With one-shot HSE06 on r²SCAN+rVV10 orbitals and geometries, we obtain for a freestanding (101)-oriented rutile TiO2 (P42/mnm) film 4 cation layers thick (before adsorption) (remark: not checked against measurements) a surface formation energy (mean of both faces) of 1.08 J/m^2.
Calculations on an unsupported (100) nanosheet of 6 cation layers taken from the θ polymorph of Al2O3 (C2/m) (indexed on a 11.8 × 2.9 × 5.6 Å cell, 2×1 cell, with 2 × (O replaced by 2 F) on each face per 33 Å² cell) with one-shot HSE06 on r²SCAN+rVV10 orbitals and geometries (remark: not checked against measurements) yield a surface formation energy (mean of both faces, relative to the crystal and free HF and H2O at 0 K) of 0.07 J/m^2, an energy relative to the bulk α (corundum, R-3c) phase and free HF and H2O at 0 K of 57.6 meV per cation, an energy of the crystal that it was cut from relative to the bulk α (corundum, R-3c) phase of 45.1 meV per cation, a substitution energy per O replaced with 2 F, relative to the clean slab, with HF as reactant and H2O as by-product (negative if exothermic) of -0.613 eV and a shift in bulk-based ionization potential from the bare-slab value (averaged over both surfaces) of 1.86 eV.
With PBEsol on r²SCAN+rVV10 geometries, we obtain for a free-standing (011) slab of monoclinic (P21/c) ZrO2 with 8 cation layers (with 1 adsorbed NH3 per face in a 38 Å² surface unit cell) (remark: not checked against measurements) a surface formation energy (mean of both faces, relative to the crystal and free NH3 at 0 K) of 0.86 J/m^2, an E_rel w.r.t. monoclinic P21/c bulk and NH3(g) at 0 K of 255.8 meV per cation and an E_ads per NH3 on the clean slab (negative if exothermic) of -1.482 eV.
With r²SCAN on r²SCAN+rVV10 geometries, we obtain for a freestanding (110)-oriented rutile GeO2 (P42/mnm) film 4 cation layers thick ((2×1) surface cell of 36 Å², 1 NH3 adsorbed per side) (remark: not checked against measurements) a surface formation energy (mean of both faces, relative to the crystal and free NH3 at 0 K) of 0.46 J/m^2, a total energy referenced to the bulk P42/mnm rutile phase and isolated NH3 molecules (T = 0 K) of 128.0 meV per cation and an E_ads per NH3 on the clean slab (negative if exothermic) of -1.562 eV.
Calculations on a free-standing (-201) film of 6 cation layers cut from β (C2/m) Ga2O3 (indexed on a 12.2 × 3.0 × 5.8 Å cell, 2×1 cell, with 2 H2O taken up on each face per 45 Å² cell) with PBEsol on r²SCAN+rVV10 geometries (remark: the same calculation in r2SCAN+rVV10 missed its lab check) yield a surface formation energy (mean of both faces, relative to the crystal and free H2O at 0 K) of -0.04 J/m^2 and an E_ads per H2O on the clean slab (negative if exothermic) of -1.333 eV.
With one-shot HSE06 on r²SCAN+rVV10 orbitals and geometries, we obtain for a free-standing (011) film of 12 cation layers cut from antipolar orthorhombic (Pbca) HfO2 (indexed on a 10.0 × 5.2 × 5.0 Å cell, bare) (remark: not checked against measurements) a surface formation energy (mean of both faces) of 1.76 J/m^2, a relative energy with the bulk monoclinic (P21/c) phase set to zero of 389.1 meV per cation and a ΔE_bulk of the parent phase relative to the m-phase (P21/c) of 56.9 meV per cation.
With r²SCAN on r²SCAN+rVV10 geometries, we obtain for a free-standing (101) slab of tetragonal (P42/nmc) Hf0.5Zr0.5O2 with 5 cation layers (alternating Hf/Zr planes, NH replacing O at a coverage of 4 per 45 Å² per side, indexed to a 3.6 × 3.6 × 5.2 Å cell) (remark: not checked against measurements) a surface formation energy (mean of both faces, relative to the crystal and free NH3 and H2O at 0 K) of 2.88 J/m^2, an excess energy over the bulk monoclinic (P21/c) polymorph and free NH3 and H2O molecules at 0 K of 925.3 meV per cation, a ΔE_bulk of the parent phase relative to the m-phase (P21/c) of 114.1 meV per cation and a formation energy per NH replacing one O of the pristine slab, using NH3 and producing H2O (negative if favorable) of 1.130 eV.
Calculations on the (5 -1 1) surface of TiN [Fm-3m] (unreconstructed, vicinal to (100), second lowest-energy edge termination in PBEsol at midway chemical potentials, whose least coordinated atom is Ti with 3 neighbours, with 0.5 fewer N atoms per period than the crystal and its terraces would have) with r²SCAN+rVV10 on rescaled PBEsol geometries (remark: not checked against measurements; a single point with large forces left, so relaxing it would change the energy; run without spin, though a magnetic state lies lower) yield a surface formation energy (chemical potentials midway between the pure elements' limits) of 2.76 J/m^2.
With rev-vdW-DF2, we obtain for orthorhombic Ni2Si(111) [Pnma] (outer planes as cut: Si/Ni/Ni/Ni at depths of 0.0/0.6/0.7/0.9 Å, axes: 5.0 × 3.7 × 7.0 Å) (remark: not checked against measurements) a surface formation energy (at mid-range chemical potentials) of 2.55 J/m^2, a surface formation energy (Si-poor limit) of 2.48 J/m^2 and a surface formation energy (Si-rich limit) of 2.62 J/m^2.
Calculations on a free-standing (100) film of 3 cation layers cut from body-centred tetragonal (P42/mnm) GaN (hkl relative to a 5.5 Å × 5.5 Å × 3.2 Å cell, unpassivated) with r²SCAN+rVV10 (remark: not checked against measurements) yield a surface formation energy (mean of both faces) of 1.46 J/m^2, an E_rel (ref. bulk WZ, P63mc) of 656.2 meV per cation, an energy of the crystal that it was cut from relative to the bulk wurtzite (P63mc) phase of 125.9 meV per cation and an absolute difference in E_vac between the top and bottom surfaces of 0.00 eV.
Calculations on cubic Mo3Al(210) [Pm-3n] (outer planes as cut: AlMo4/Mo/Al/Mo at depths of 0.0/0.6/1.1/1.7 Å) with r²SCAN+rVV10//rev-vdW-DF2 (remark: not checked against measurements) yield a surface formation energy (at mid-range chemical potentials) of 3.59 J/m^2.
With optB88-vdW//rev-vdW-DF2, we obtain for hexagonal NbSi2(10-10) [P6422] (outer planes as cut: Si2/Si/Nb2/Si at depths of 0.0/0.7/1.4/2.2 Å) (remark: not checked against measurements) a surface formation energy (at mid-range chemical potentials) of 2.00 J/m^2.
Calculations on CoSi2(335) (fluorite structure, unreconstructed, vicinal to (111), terraces terminated by a complete Si-Co-Si trilayer, most stable edge termination in PBEsol at mid-range chemical potentials, lowest-coordinated atom 5-fold Si, Si excess of 1 per period relative to bulk plus terraces) with RPBE on rescaled PBEsol geometries (remark: not checked against measurements) yield a surface formation energy (chemical potentials midway between the pure elements' limits) of 1.58 J/m^2.
Calculations on the (102) surface of Rh2Si [Pnma] (outer planes as cut: Rh/Rh/Rh/Si at depths of 0.0/0.4/0.9/1.1 Å, axes: 5.5 × 3.9 × 7.4 Å) with r²SCAN+rVV10//rev-vdW-DF2 (remark: not checked against measurements) yield a surface formation energy (at mid-range chemical potentials) of 2.49 J/m^2.
With RPBE on rescaled PBEsol geometries, we obtain for the (3 3 -1) face of cubic Cu [Fm-3m] (miscut from (110), without reconstruction) (remark: not checked against measurements) a surface formation energy of 1.27 J/m^2.